ZnGa4As4S (space group #160) was studied in r2SCAN+rVV10, where its net magnetization equals 0.0 μB/atom.

Sc15W16MoN48 (space group #1) was studied in r2SCANh (remark: the magnetic order is undecided), where its net magnetization equals 0.0 μB/atom.